First-principles data

Compound & Symmetry & System & Method & Remark & Computed Kane energy of the transition across the least direct gap [eV] \\
\hline
Sc$_{4}$I$_{3}$Cl$_{3}$ & Cm & gap: HSE06, wavelength: 589, thickness: 500 & r2SCAN+rVV10 & - & 0.16 \\
TmAgTe₂ & P3m1 & gap: HSE06, wavelength: 589, thickness: 500 & DFT (PBE) & 4f levels left out & 6.03 \\
Li2TiSiO5 & P4/nmm & gap: HSE06, wavelength: 589, thickness: 500 & DFT (r2SCAN) & - & 0.00 \\
KTl2Ag3S3 & R-3c & gap: HSE06, wavelength: 2000, thickness: 500 & r2SCAN+rVV10 & - & 0.00 \\
Rb2WNF5 & I4mm & gap: HSE06, wavelength: 589, thickness: 500 & DFT (r2SCAN) & - & 0.00 \\
CuSi$_{2}$P$_{3}$ & Cc & gap: HSE06, wavelength: 589, thickness: 500 & DFT (r2SCAN) & - & 0.00 \\
KP$_{4}$N$_{7}$ & Pnma & gap: HSE06, wavelength: 589, thickness: 500 & DFT (r2SCAN) & - & 0.00 \\
V2SiO4 & Fd-3m & gap: HSE06, wavelength: 589, thickness: 500 & r2SCAN+U & - & 0.39 \\
orthorhombic GaLiSe$_{2}$ & - & gap: HSE06, wavelength: 589, thickness: 500 & r2SCAN+rVV10 & - & 3.27 \\
Ag7ZrF15 & Cm & gap: HSE06, wavelength: 808, thickness: 500 & DFT (r2SCAN) & - & 0.00 \\
Lu$_{3}$TeS$_{2}$Br$_{3}$ & P2$_{1}$/m & gap: HSE06, wavelength: 589, thickness: 500 & r2SCAN+D4 & - & 0.00 \\
InTlCl$_{2}$ & Pnma & gap: HSE06, wavelength: 450, thickness: 500 & r2SCAN+rVV10 & - & 0.08 \\
EuB2O3F2 & P31m & gap: HSE06, wavelength: 589, thickness: 500 & DFT (r2SCAN) & - & 0.00 \\
Sr$_{2}$BN$_{2}$Cl & Pnma & gap: G0W0, wavelength: 589, thickness: 500 & r2SCAN+rVV10 & - & 0.00 \\
MoNaRb$_{2}$F$_{6}$ & Fm$\bar{3}$m & gap: HSE06, wavelength: 589, thickness: 500 & DFT (r2SCAN) & - & 0.00 \\
Mn$_{2}$Li$_{3}$O$_{5}$ & P$\bar{1}$ & gap: HSE06, wavelength: 589, thickness: 500 & r2SCAN+U & - & 0.03 \\
AlLiCs$_{2}$Sb$_{2}$ & Ibam & gap: HSE06, wavelength: 589, thickness: 500 & r2SCAN+rVV10 & - & 0.00 \\
RbInSe2 & I4/mcm & gap: HSE06, wavelength: 589, thickness: 500 & r2SCAN+rVV10 & - & 4.55 \\
Ga$_{4}$SeS$_{5}$ & Pmm2 & gap: HSE06, wavelength: 589, thickness: 500 & r2SCAN+rVV10 & - & 0.31 \\
Cr$_{4}$K$_{2}$O$_{13}$ & C2 & gap: HSE06, wavelength: 589, thickness: 500 & DFT (r2SCAN) & - & 0.01 \\
KAs4O6(N3) & P6/mmm & gap: HSE06, wavelength: 589, thickness: 500 & r2SCAN+rVV10 & - & 0.00 \\
KCuHfSe3 & Cmcm & gap: HSE06, wavelength: 589, thickness: 500 & r2SCAN+rVV10 & - & 0.19 \\
SnI2F2 & Cmce & gap: HSE06, wavelength: 589, thickness: 500 & r2SCAN+rVV10 & - & 0.65 \\
AlLiS$_{2}$ & Pmc2$_{1}$ & gap: HSE06, wavelength: 589, thickness: 500 & r2SCAN+rVV10 & - & 0.00 \\